[r2SCAN+rVV10 shifted to the HSE06 gap] C18H13NO2 (space group P-1): theoretical onset above band gap = 0.05 eV, onset of direct absorption at 10 per μm = 2.45 eV, direct absorption at 589 nm = 0.00 per μm, efficiency of an ideal solar cell 0.5 μm thick by direct absorption = 13.6 %
[r2SCAN shifted to the HSE06 gap] chalcopyrite As2BeSn: theoretical onset above band gap = 0.44 eV, onset of direct absorption at 10 per μm = 2.41 eV, direct absorption at 589 nm = 3.7 per μm, efficiency of an ideal solar cell 0.5 μm thick by direct absorption = 19.2 %
[r2SCAN+rVV10 shifted to the HSE06 gap] Ti2TeS6 (space group C2/m): theoretical onset above band gap = 0.37 eV, onset of direct absorption at 10 per μm = 1.36 eV, direct absorption at 589 nm = 39 per μm, efficiency of an ideal solar cell 0.5 μm thick by direct absorption = 16.6 %
[r2SCAN shifted to the HSE06 gap] Cu2InO4Y (space group P-3m1): theoretical onset above band gap = 1.17 eV, onset of direct absorption at 10 per μm = 4.67 eV, direct absorption at 589 nm = 0.00 per μm, efficiency of an ideal solar cell 0.5 μm thick by direct absorption = 3.2 %
[r2SCAN shifted to the HSE06 gap] As2CaIr2 (space group P3_221): theoretical onset above band gap = 0.02 eV, onset of direct absorption at 10 per μm = 0.79 eV, direct absorption at 589 nm = 52 per μm, efficiency of an ideal solar cell 0.5 μm thick by direct absorption = 21.9 %
[r2SCAN+rVV10 shifted to the HSE06 gap] PS2ScSe2 (space group P-1): theoretical onset above band gap = 0.33 eV, onset of direct absorption at 10 per μm = 3.28 eV, direct absorption at 589 nm = 0.00 per μm, efficiency of an ideal solar cell 0.5 μm thick by direct absorption = 10.9 %
[r2SCAN+U shifted to the HSE06 gap] MoO6Ra2Y (space group Immm): theoretical onset above band gap = 0.56 eV, onset of direct absorption at 10 per μm = 1.65 eV, direct absorption at 589 nm = 0.50 per μm, efficiency of an ideal solar cell 0.5 μm thick by direct absorption = 10.5 %
[r2SCAN shifted to the HSE06 gap] Ba2Cu6La2O13Sr2 (space group Fmm2): theoretical onset above band gap = 0.03 eV, onset of direct absorption at 10 per μm = 2.85 eV, direct absorption at 589 nm = 0.00 per μm, efficiency of an ideal solar cell 0.5 μm thick by direct absorption = 13.2 %
[r2SCAN shifted to the HSE06 gap] AgF5Pt (space group C2/c): theoretical onset above band gap = 0.01 eV, onset of direct absorption at 10 per μm = 1.46 eV, direct absorption at 589 nm = 9.1 per μm, efficiency of an ideal solar cell 0.5 μm thick by direct absorption = 33.1 %
[r2SCAN+rVV10 shifted to the HSE06 gap] CsNpSe2 (space group P6_3/mmc): theoretical onset above band gap = 0.25 eV, onset of direct absorption at 10 per μm = 2.03 eV, efficiency of an ideal solar cell 0.5 μm thick by direct absorption = 24.4 %
[r2SCAN shifted to the HSE06 gap] CsO8RuS2 (space group R-3): theoretical onset above band gap = 0.07 eV, onset of direct absorption at 10 per μm = 4.23 eV, direct absorption at 589 nm = 0.00 per μm, efficiency of an ideal solar cell 0.5 μm thick by direct absorption = 4.0 %
[r2SCAN shifted to the HSE06 gap + SOC] Ba2Bi2Mg (space group Cmc2_1): theoretical onset above band gap = 0.18 eV, onset of direct absorption at 10 per μm = 1.57 eV, direct absorption at 589 nm = 31 per μm, efficiency of an ideal solar cell 0.5 μm thick by direct absorption = 14.5 %
[r2SCAN+rVV10 shifted to the HSE06 gap] C28H16Cu2FeN12 (space group P-1): theoretical onset above band gap = 0.04 eV, onset of direct absorption at 10 per μm = 3.04 eV, direct absorption at 589 nm = 0.00 per μm, efficiency of an ideal solar cell 0.5 μm thick by direct absorption = 7.4 %
[r2SCAN shifted to the HSE06 gap] GeHPaPd (space group P3m1): theoretical onset above band gap = 0.23 eV, onset of direct absorption at 10 per μm = 0.61 eV, direct absorption at 589 nm = 74 per μm, efficiency of an ideal solar cell 0.5 μm thick by direct absorption = 6.7 %
[r2SCAN+rVV10 shifted to the HSE06 gap] RaGa2Te4 (space group I422): theoretical onset above band gap = 1.09 eV, onset of direct absorption at 10 per μm = 2.60 eV, direct absorption at 589 nm = 0.26 per μm, efficiency of an ideal solar cell 0.5 μm thick by direct absorption = 8.9 %
[r2SCAN+rVV10 shifted to the HSE06 gap] BaI6U (space group Cc): theoretical onset above band gap = 0.09 eV, onset of direct absorption at 10 per μm = 4.01 eV, direct absorption at 589 nm = 0.00 per μm, efficiency of an ideal solar cell 0.5 μm thick by direct absorption = 7.4 %